Al₃Au₃Sr (Pmmn)
functional: DFT-r2SCAN
bulk modulus B_0: 94 GPa

Rb₂UP₂O₈ (P3̄)
functional: r2SCAN+U
mean atoms-in-molecules (AIM) basin volume for Rb: 27.0 Å³
mean atoms-in-molecules (AIM) basin volume for U: 17.5 Å³
mean atoms-in-molecules (AIM) basin volume for P: 2.8 Å³
mean atoms-in-molecules (AIM) basin volume for O: 17.8 Å³

Cs₅BrCl₄ (I4/m)
functional: r2SCAN+rVV10
effective mass of electrons: 0.41 m_e

Ce₂Br₂Cl₃ (C2/m)
functional: DFT-HSE06
calculated direct band gap: 1.15 eV

InCa₂Si₂ (P4/mbm)
functional: DFT-r2SCAN
real dielectric function ε_1(633 nm): 3.4
ε_2 at 633 nm: 14

SnIrSe3 (P21/m), 193Ir Mössbauer spectrum
functional: r2SCAN+rVV10
Ir Mössbauer isomer shift with respect to iridium metal: -0.82 mm/s

InBi (Fm-3m)
functional: r2SCAN+rVV10
In 5s contribution to N(E_F) in states per eV per In atom: 0.11
In 5p contribution to N(E_F) in states per eV per In atom: 0.28
Bi 6s contribution to N(E_F) in states per eV per Bi atom: 0.029
Bi 6p contribution to N(E_F) in states per eV per Bi atom: 0.79

CsCrVI6 (P312)
functional: DFT-HSE06
magnitude of the largest Cr magnetic moment within atomic spheres: 3.22 μ_B
magnitude of the largest V magnetic moment within atomic spheres: 2.67 μ_B